When the (010) face of orthorhombic Ge1 Ir6 Zn5 (No. 65) (slab thickness = 6.4 Å) is calculated with r²SCAN, the surface energy γ is 1.98 J/m^2. We ran HSE on the (001) face of orthorhombic Br3 Rb2 Tl1 (No. 71) (slab thickness = 14.3 Å) and found that its surface energy γ is 0.18 J/m^2. We ran GGA-PBEsol on the (11-20) face of trigonal C1 Cr1 N1 W1 (No. 156) (slab thickness = 7.0 Å) and found that its surface energy γ is 3.30 J/m^2. When the (11-20) face of rhombohedral Ag2 Cu4 Ni1 (No. 160) (slab thickness = 6.6 Å) is calculated with HSEsol (remark: doubtful: it includes the strain energy of another functional's geometry), the surface energy γ is 1.10 J/m^2. When the (001) face of tetragonal In1 Ni4 Sn6 (No. 121) (slab thickness = 14.1 Å) is calculated with HSE (remark: doubtful: it includes the strain energy of another functional's geometry), the surface energy γ is 0.54 J/m^2. When the (100) face of tetragonal Al2 La1 Ni1 Rh1 (No. 129) (slab thickness = 4.3 Å) is calculated with HSEsol (remark: doubtful: it includes the strain energy of another functional's geometry), the surface energy γ is 1.33 J/m^2. We ran WC on the (001) face of orthorhombic molybdenum disilicide (No. 62) (slab thickness = 16.7 Å) (remark: doubtful: it includes the strain energy of another functional's geometry) and found that its surface energy γ is 2.85 J/m^2. We ran GGA-PBEsol on the (10-10) face of C14 Laves phase ScTc₂ (slab thickness = 13.5 Å) and found that its surface energy γ is 2.37 J/m^2. We ran PET-OMAD-S (machine-learned potential) on the (100) face of orthorhombic Ba2 Pd1 Sr3 (No. 71) (slab thickness = 6.6 Å) and found that its surface energy γ is 0.39 J/m^2. When the (110) surface of Li2SiO3 (Cmc21) (14.0 Å film) is calculated with PBEsol+D3(BJ) (remark: doubtful: it includes the strain energy of another functional's geometry), the surface energy γ is 1.34 J/m^2. When the (110) surface of ZrPtZnIn (F-43m) (9.3 Å film) is calculated with GAM (remark: doubtful: it includes the strain energy of another functional's geometry), the surface energy γ is 1.23 J/m^2. When the (101) face of tetragonal Ba1 Fe2 Se4 (No. 87) (slab thickness = 12.9 Å) is calculated with r²SCAN (remark: not the ground state; doubtful), the surface energy γ is 0.73 J/m^2. We ran PET-MAD-S 1.6 (machine-learned potential) on the (11-20) surface of RbK2Bi (P-6m2) (12.4 Å film) and found that its surface energy γ is 0.25 J/m^2. We ran MACE-MPA-0 (machine-learned potential) on the (100) surface of PdAu (Pmma) (11.7 Å film) and found that its surface energy γ is 1.03 J/m^2. When the (100) face of tetragonal Al1 Ca1 Ga1 Zn2 (No. 119) (slab thickness = 6.1 Å) is calculated with r²SCAN, the surface energy γ is 1.09 J/m^2. When the (100) face of monoclinic Co2 Fe3 Pt4 (No. 12) (slab thickness = 7.9 Å) is calculated with BEEF-vdW (remark: doubtful: it includes the strain energy of another functional's geometry), the surface energy γ is 2.09 J/m^2.